YRhAu2 (space group P4/mmm) | PET-OMAD-S (machine-learned potential) (remark: without LO-TO splitting) | top optical phonon: 195 cm⁻¹
Pd5Sn7 (space group I4mm) | optB88-vdW | density of states within about 0.4 eV of the Fermi level: 0.393 states/eV per atom